We ran r²SCAN on r²SCAN+rVV10 geometries on a Sn atom (in C4H13N2OSn; bonded to 2 N and O, and to 2 O of the surface) of the adsorbed product of the step O-Sn(NMe2)3* + H2O → O-Sn(NMe2)2(OH)* + HNMe2 (earlier: Sn(NMe2)4 binds at O-H and loses NMe2 as HNMe2) on hydroxylated m-HfO$_2$($\bar{1}$11) slab with 2.3 singly coordinated and 2.3 bridge-bonded OH groups per nm² of surface (coverage 0.76 per nm²) (remark: the product may have lower forms) and found that its Bader charge on Sn in the ground state is 2.28 e, its Bader charge of Sn with the core hole (hole charge included) is 2.52 e and its number of electrons gained by the adsorbate on core-hole formation from Bader analysis, which overestimates the charge transfer is 0.32.
When Sn diffusing by the vacancy mechanism in hexagonal TaSi$_2$ (tantalum disilicide) (No. 180) (on Si's site, paired with a vacancy of Si) is calculated with r2SCAN, the q$_{Bader}$(Sn) at the transition state is -0.16 e, the magnetic moment of Sn at the transition state is 0 μB, the defect relaxation volume in the saddle-point configuration is 10.4 Å3, the shortest Sn–Si separation in the transition-state geometry is 2.62 Å and the shortest Sn–Ta separation in the transition-state geometry is 2.67 Å.
We ran r2SCAN on $\mathrm{Sn_{i}}$ diffusion in hexagonal TiB$_2$ (titanium diboride) (No. 191) and found that its Bader charge of Sn in the lowest-energy configuration is -0.38 e, its local magnetic moment on Sn in the most stable configuration is 0 μB, its relaxation volume in the lowest-energy state is 28.9 Å3, its minimum Sn-B distance in the ground state is 2.05 Å and its minimum Sn-Ti distance in the ground state is 2.52 Å.
We ran r2SCAN on K on Sn's site next to a vacancy of O in α-SnO (P4/nmm) (charge +1, atom: Sn with 4 O at 2.14 to 2.50 Å, 4.4 Å from the defect) and found that its ground-state Bader charge of Sn is 1.31 e and its change in Sn Bader charge relative to the perfect crystal is -0.01 e.